DFT results

PtSi (P213) by DFT-PBE => ρ_calc 12.17 g/cm3, mean nearest-neighbour (NN) spacing 2.463 Å, cell parameter a 4.957 Å, average distance from the Pt site to its 7 nearest neighbors 2.641 Å [measured: PtSi (orthorhombic, Pnma): density = 12.4 g/cm³ (298 K)]
trigonal Co2NiSn6 (P-3m1, #164) by DFT (LDA) => ρ_calc 8.752 g/cm3, mean nearest-neighbour (NN) spacing 2.608 Å, cell parameter a 4.307 Å, length of lattice vector c 10.50 Å, Sn-site bond distance averaged over the first neighbor shell 2.768 Å
β-copper(I) bromide by PBE+D3(BJ) => ρ_calc 5.281 g/cm3, mean nearest-neighbour (NN) spacing 2.438 Å, cell parameter a 3.977 Å, length of lattice vector c 6.586 Å, closest interatomic contact involving copper 2.438 Å [measured: a = 4.06 Å (hP4); CuBr (F-43m): density = 5.1 g/cm³]
orthorhombic PbFe2OS2 (Pmmn, #59) by DFT-PBEsol => ρ_calc 6.346 g/cm3, mean nearest-neighbour (NN) spacing 2.086 Å, cell parameter a 3.553 Å, cell parameter along the b axis 9.336 Å, length of lattice vector c 6.295 Å, average distance from the Pb site to its 2 nearest neighbors 2.433 Å